| compound | symmetry | case | method | remark | result |
|---|---|---|---|---|---|
| InGaZnO<sub>4</sub> | P2/m | chromium at the gallium position, cation-ordered structure, total magnetic moment 2 μB for q = +1 and 3 μB for q = 0 | r2SCAN | from an extrapolated curve; such barriers missed their lab check, and real ones can be far lower | Marcus barrier height for electron trapping at the defect with charge +1 0.13 eV; classical barrier for hole capture at charge state 0 (configuration-coordinate diagram) 0.03 eV; Marcus barrier for hole capture in charge state 0 0.03 eV |
| the reaction CNH* → CN* + H* on Mo/Si-terminated tetragonal MoSi2(110) | - | - | optB88-vdW//rev-vdW-DF2 | the same calculation in rev-vdW-DF2 missed its lab check | activation barrier relative to the adsorbed reactant 1.18 eV |
| gas-phase reaction GeCpMe3 → GeMe3 + Cp | - | - | a collision-limit estimate on ωB97M(2)//PBE0-D3(BJ) | not checked against measurements | upper limit of log10 k∞ (k∞ in s⁻¹) at 200 °C -11.5; upper limit of log10 k∞ (k∞ in s⁻¹) at 300 °C -6.0; upper limit of log10 k∞ (k∞ in s⁻¹) at 400 °C -2.2 |
| one F atom replacing one O atom in amorphous Ga-Zn oxide (Ga:Zn atomic ratio 1:5) | - | oxygen position formerly bound to four zinc atoms at 1.89, 1.94, 1.96 and 2.19 Å, Fermi level at the bottom of the conduction band, relative to half a molecule each of F<sub>2</sub> and O<sub>2</sub> | HSE06 | a learned potential made the glass; not checked against measurements; one site in one model; the ion has left its site, so it's more like an interstitial near a neutral vacancy | energy of formation for charge state -1 -0.43 eV |
| gaseous Ge2⁻ | - | doublet, anion of: digermanium | ωB97X-D3(BJ) | - | Hirshfeld charge on each Ge atom -0.50 e; Hirshfeld spin density on each germanium atom 0.50 |
| pristine Co(0001) | - | O atom (in Cl2MoO; bonded to Mo, and to 2 Co of the surface) of reacted MoOCl4 (split into Cl2MoO (on Co) and 2 × Cl (on Co)), adsorbate coverage of 1.19 per nm² | RPBE ΔSCF on r²SCAN+rVV10 geometries | its lab check passed, but had no case like this; other products may be lower | O 1s binding energy (referenced to the Fermi level, calibrated to one measured line) 530.69 eV |
| an O vacancy holding two H in amorphous In-Ga oxide (In:Ga = 1:5) | - | mean over sites | HISS + transition-state theory with r²SCAN prefactors | a learned potential made the glass; not checked against measurements | log₁₀(k/s⁻¹), 2 M–H → M–H + hydroxyl via the lowest barrier, charge state 0, 100 °C -3.7; log₁₀(k/s⁻¹), 2 M–H → M–H + hydroxyl via the lowest barrier, charge state 0, 250 °C 1.1; log₁₀(k/s⁻¹), 2 M–H → M–H + hydroxyl via the lowest barrier, charge state 0, 400 °C 3.8 |
| clean GaP(001)-2×4 with mixed dimers | - | reaction InCH3(g) → InCH3* (adsorption of a growth species), cell area 2.36 nm² | r²SCAN+rVV10 | a bond of the slab itself opens; charges from the smooth valence density | Bader charge of the adsorbed In atom 0.58 e; Bader charge of the adsorbed C atom -0.33 e |
| gaseous AlCl3⁺ | - | doublet, cation of: aluminium trichloride | ωB97X-D3(BJ) | - | harmonic vibrational wavenumber (mode 1 of 6, in increasing order) 112 1/cm; harmonic vibrational wavenumber (mode 2 of 6, in increasing order) 149 1/cm; harmonic vibrational wavenumber (mode 3 of 6, in increasing order) 195 1/cm; harmonic vibrational wavenumber (mode 4 of 6, in increasing order) 396 1/cm; harmonic vibrational wavenumber (mode 5 of 6, in increasing order) 402 1/cm; harmonic vibrational wavenumber (mode 6 of 6, in increasing order) 748 1/cm |
| Ti<sub>8</sub>C<sub>5</sub> | R-3m | - | rev-vdW-DF2 | not checked against measurements | heat of formation at 298 K from harmonic phonons -0.818 eV per atom |
| silanol-terminated SiO<sub>2</sub> (α-cristobalite, (101) face) with 4.9 single ≡Si–OH sites per nm² | - | N atom (bonded to 3 C and Al) of intact adsorbed AlH3(NEtMe2), adsorbate coverage of 0.61 per nm² | PBEsol ΔSCF on r²SCAN+rVV10 geometries | its lab check passed, but had no case like this | binding energy E<sub>b</sub> of the nitrogen 1s level with respect to the vacuum level of the surface without adsorbates (calibrated to one measured line) 405.95 eV |
| orthorhombic (Pca2_1) HfO<sub>2</sub>(001) ferroelectric capacitor with Ti(0001) electrodes at zero bias | - | 8-cation-layer monodomain film, sharp interfaces, hcp Ti electrodes strained to the film lattice, P referenced to cubic fluorite | PBEsol on r²SCAN+rVV10 geometries | not checked against measurements | electric field across the film thickness (negative when opposing the polarisation) -1.4 MV/cm |
| the transition state for diffusion of O into the W(110) surface | - | 1.8 O atoms/nm², between its most stable site on the surface and that 2.15 to 4.3 Å deep | rev-vdW-DF2 | - | ν<sub>⊥</sub>(O) (lower of two modes perpendicular to the path, fixed host) 592 1/cm; O vib. freq. (fixed host, higher of 2 modes ⊥ to path) 816 1/cm |
| the reaction chain-C6* → CCCCC* + C* on Ru(10-15) | - | chain-C6: a chain of bare carbon atoms | r²SCAN+rVV10//rev-vdW-DF2 | the same calculation in rev-vdW-DF2 missed its lab check | activation barrier relative to the adsorbed reactant 1.22 eV |
| RhOCl → RhCl + O (gas phase) | - | - | B2GP-PLYP-D3(BJ)//ωB97X-D3(BJ) | not checked against measurements | ΔE<sub>diss</sub>(0 K) 4.05 eV |
| a-Si<sub>3</sub>N<sub>4</sub> with 4.3 NH<sub>2</sub>/nm² and 4.3 NH/nm² | - | reaction N-H* + Mo(NtBu)2(NMe2)2 → N-Mo(NtBu)2(NMe2)* + HNMe2 (Mo(NtBu)2(NMe2)2 = bis(tert-butylimido)bis(dimethylamido)molybdenum) at a full inhibitor layer of acetic acid (bound by AcOH + NH2* → C2H3O2* + NH3; 4.3 per nm²), supercell area 1.16 nm², p<sub>gas</sub> = 10 Pa | transition-state theory on HSE06-D3(BJ)//r²SCAN+rVV10 | not checked against measurements; an unconfirmed saddle; crowded by its periodic images; its edge-sharing tetrahedra may be unusually reactive; one patch of a glass that a learned potential made; the slab has a lower form; with estimated vibrations | Arrhenius activation energy of the surface reaction starting from the adsorbed state at 250 °C 2.34 eV; base-10 logarithm of the unimolecular rate constant from the adsorbed state in s⁻¹ at 250 °C -11.9 |
| zinc-blende InP | F-43m | native phosphorus interstitial, charge +2, spin 1/2, about C3v symmetry, nucleus: In with 4 P at 2.54 to 2.63 Å, 3.42 Å from the atom with the most spin, mean of 3 alike | DD-PBE0 on HSE06 geometries | this charge is never the stable one; the isotropic part lacks core polarization | ¹¹⁵In isotropic hyperfine constant 96.9 MHz; ¹¹⁵In anisotropic HF coupling A<sub>aniso</sub> (A∥ = A<sub>iso</sub> + 2A_aniso) 6.84 MHz |
| interstitial O in a stack of amorphous HfO2 and amorphous SiO2 between TiN(001) electrodes with 1.7 more O per nm² | - | 2.0 Å from the electrode's outer plane at interface 1 (with the amorphous HfO2), 8.6×10¹³ per cm² | r2SCAN | one site in one model; the defect moves or rebonds away from this site | number of electrons donated to the metal gate by the defect, Bader partitioning -0.98; d(O–Ti), shortest bond of the O atom 2.02 angstrom; Bader charge of the O atom -1.34 e |
| the intermediate in the aqueous oxidation of the Si-Si bond of SiH2(OH)-SiH2SiH3 (a cluster model of silicon) by peracetic acid | - | 3 further explicit waters, etchant at 1 mol/L, multistep oxidation; at this point: adduct | B3LYP-D4/C-PCM | - | Si–Si_LG distance (LG: leaving group) 2.348 angstrom |
| Ge-O bond breaking by HCl(aq) in GeO<sub>2</sub> modeled as a GeCl<sub>3</sub>-OGeH<sub>3</sub> cluster | - | 3 more waters included explicitly, 1 mol dm⁻³ etchant with its components already associated, proceeds associatively | ωB97M-V/C-PCM//B3LYP-D4 | this method missed its lab check | free energy of the pre-reaction complex with respect to the isolated reactants at 25 °C 30.3 kJ mol⁻¹; G<sub>rel</sub> of the 1st TS (forming Ge–Cl bond, 25 °C, zero at separated reactants) 44.1 kJ mol⁻¹; free energy of intermediate 1 (adduct) at 25 °C with respect to the separated reactants 42.5 kJ mol⁻¹; TS2 free energy referenced to the free reactants (H-transfer step, T = 25 °C) 46.9 kJ mol⁻¹; ΔG of the second intermediate vs. separated reactants (adduct, 25 °C) 41.7 kJ mol⁻¹; relative Gibbs energy of TS3 (Ge-O scission, 25 °C, separated reactants = 0) 47.0 kJ mol⁻¹ |
| an isolated pair of neutral Br and Te atoms | - | lowest electronic state found, head-on collision, by centre-of-mass energy | scalar-relativistic MP2 | not checked against measurements | r<sub>min</sub>(E = 1 eV) 1.963 angstrom; r<sub>min</sub>(E = 3 eV) 1.880 angstrom; r<sub>min</sub>(E = 10 eV) 1.710 angstrom; r<sub>min</sub>(E = 30 eV) 1.487 angstrom; r<sub>min</sub>(E = 100 eV) 1.192 angstrom; r<sub>min</sub>(E = 300 eV) 0.929 angstrom |
| SiH<sub>2</sub>F(SiH<sub>3</sub>) + H<sub>2</sub>O → HF + SiH<sub>2</sub>(OH)(SiH<sub>3</sub>) (in water) | - | non-ionized species at 1 mol·L⁻¹ in pure water, solvent not modeled explicitly | r²SCAN-D4/SMD//B3LYP-D4 | checked against only a few measurements; the continuum hydrates HF too weakly | G(products) − G(reactants) at 25 °C 33.4 kJ mol⁻¹ |
| diffusion of the interstitial H along the Σ7 (321)[-111] symmetric tilt grain boundary in diamond-cubic Si | - | in the 0 charge state | HSE06 | not checked against measurements | migration energy along [-111] 1.02 eV; migration energy along [1-45] 1.02 eV; lowest activation energy for migration along the boundary minus that in the bulk 0.62 eV; migration barrier in the easiest direction minus the bulk's, plus the segregation energy -0.44 eV |
| a-InZnO (In:Zn = 1:3) | - | Zn atom (bonded to 4 O at 1.93 to 2.04 Å), quenched sample no. 3, free of defects | HSE06 on r²SCAN geometries | such values missed their lab check; a learned potential made the glass | electric quadrupole interaction constant C_Q(⁶⁷Zn) 23.4 MHz |